| Compound | Space group | Method | Bandwidth-efficiency product (BEP) [GHz] |
|---|---|---|---|
| NaSbP$_{2}$S$_{6}$ | P2$_{1}$ | a photodiode's simulation (drift-diffusion, with HSE06's gap and carriers and r²SCAN+rVV10's spectrum) | 0.00 |